- β-phase Ga2O3 (C2/m) doped on O sites to S/(S + O) = 1.11 at.% (6.3×10²⁰ S atoms/cm³), q = 0 dopants in a periodic supercell, 3 Ga first neighbours incl. 1 tetrahedral Ga, undoped-host r2SCAN lattice parameters, scalar-relativistic: LAK on r2SCAN geometries (remark: not checked against measurements) computed mean energy of the S p level in the gap (above the valence band edge) 0.31 eV, computed bottom of the S p level in the gap (above the valence band edge) 0.18 eV, computed top of the S p level in the gap (above the valence band edge) 0.43 eV, filling of the S p level in the gap 100 %, share on S of the S p level in the gap 29 %